Calculated properties

When tetragonal FeNi2 (I41/amd, #141) is calculated with r²SCAN, the heat of formation is -0.1 eV atom⁻¹. Experiment gives TlO4Cl (Pnma) a formation enthalpy of -138 kJ/mol (orthorhombic, 298 K). We ran PBEsol on orthorhombic TlO4Cl (Pnma, #62) and found that its heat of formation is -0.4 eV atom⁻¹. We ran PBEsol on monoclinic Mg2SeS5 (C2/c, #15) and found that its heat of formation is -0.5 eV atom⁻¹. We ran PBEsol on trigonal Fr4K2ICl5 (P-3m1, #164) and found that its heat of formation is -1.9 eV atom⁻¹. We ran PET-MAD-S 1.6 (machine-learned potential) on hexagonal Mg4In3 (P63/m, #176) and found that its heat of formation is -0.1 eV atom⁻¹. We ran r2SCAN+D3(BJ) on monoclinic MgZn4Se4Te (Cm, #8) and found that its heat of formation is -0.9 eV atom⁻¹. When monoclinic Mg4Pd6SnPb (C2/m, #12) is calculated with r2SCAN+rVV10+SOC (remark: doubtful: it includes the strain energy of another functional's geometry), the heat of formation is -0.6 eV atom⁻¹. We ran GAM on cubic TaW (Fd-3m, #227) (remark: doubtful: it includes the strain energy of another functional's geometry) and found that its heat of formation is 0.0 eV atom⁻¹. When tetragonal ZrIn2Ga (I4/mmm, #139) is calculated with PET-OMAD-S (machine-learned potential), the heat of formation is -0.4 eV atom⁻¹. When triclinic BaAgF5 (P-1, #2) is calculated with SevenNet-l3i5 (machine-learned potential), the heat of formation is -2.3 eV atom⁻¹. We ran SevenNet-0 (machine-learned potential) on monoclinic AgGaSeS (Pc, #7) and found that its heat of formation is -0.5 eV atom⁻¹. When Hf3Ti3Mo2N8 (P2/m) is calculated with PBEsol, the heat of formation is -1.5 eV atom⁻¹. When tetragonal CsNaHgTe2 (I-4m2, #119) is calculated with HSE06, the heat of formation is -0.8 eV atom⁻¹. We ran PBEsol on monoclinic Sr2Ag2ZrS5 (C2/m, #12) and found that its heat of formation is -1.4 eV atom⁻¹. We ran TPSS on monoclinic GeC7 (Cm, #8) and found that its heat of formation is 0.7 eV atom⁻¹. When hexagonal RuO3 (P6322, #182) is calculated with r²SCAN, the heat of formation is -0.8 eV atom⁻¹.